Simulation summary

1. RhSr₂Zn (space group R3m): r²SCAN heat of formation -0.38 eV/atom
2. Sc2Te3 (space group P21/m): LDA (remark: doubtful: it includes the strain energy of another functional's geometry) heat of formation -1.20 eV/atom
3. AlCo₂Cu₂Ta (space group Imm2): AM05 (remark: doubtful: it includes the strain energy of another functional's geometry) heat of formation -0.12 eV/atom
4. N₂Zr₃ (space group R3m): r²SCAN heat of formation -1.52 eV/atom
5. scheelite-type rubidium perrhenate: r²SCAN heat of formation -2.05 eV/atom [measured: formation enthalpy = -256.9 kcal/mol (298 K)]
6. Ba₆BiK₃O₃Sb₂ (space group C2/m): r²SCAN heat of formation -1.72 eV/atom
7. MgNbPt₂ (space group P4/mmm): r2SCAN+SOC (remark: doubtful: it includes the strain energy of another functional's geometry) heat of formation -0.79 eV/atom
8. Pd3NiSe8 (space group C2/m): r2SCAN+D3(BJ) heat of formation -0.32 eV/atom
9. CeTiGe (space group I4/mmm): r²SCAN (remark: doubtful: it includes the strain energy of another functional's geometry) heat of formation -0.65 eV/atom
10. Pt5S4Se6 (space group P3m1): r2SCAN+D3(BJ) heat of formation -0.46 eV/atom
11. HfMn₂P₂ (space group I4/mmm): LDA heat of formation -0.95 eV/atom
12. MgSc5CuNi5 (space group Cm): HSE06 heat of formation -0.42 eV/atom